First-principles data

At the DFT (r2SCAN) level, fergusonite yttrium niobate (space group #15) shows a shear modulus G of 63 GPa and an elastic modulus of 166 GPa.